Computed values

When BaLaRu<sub>2</sub>Ge<sub>2</sub> (P4mm) is calculated with GGA-PBEsol, the B<sub>0</sub> is 46 GPa.

We ran PET-OMat-S (machine-learned potential) on BeZnSnPbBi<sub>4</sub> (I-4) and found that its B<sub>0</sub> is 35 GPa.

When HgMg<sub>2</sub>S<sub>2</sub>Te (P3m1) is calculated with PET-MAD-S 1.6 (machine-learned potential), the B<sub>0</sub> is 48 GPa.

When TaW5 (Cmmm) is calculated with HSE, the B<sub>0</sub> is 309 GPa.

We ran DFT-LDA on ScSbO<sub>4</sub> (Cmmm) and found that its B<sub>0</sub> is 201 GPa.

We ran GGA-PBEsol on Al3PAs2 (I-4m2) and found that its B<sub>0</sub> is 77 GPa.

We ran GGA-PBEsol on Fe3PbSn2 (P6/mmm) (remark: not the ground state) and found that its B<sub>0</sub> is 108 GPa.

We ran MACE-MPA-0 (machine-learned potential) on Sn<sub>6</sub>S<sub>2</sub>Se<sub>3</sub>Te (P2/m) and found that its B<sub>0</sub> is 48 GPa.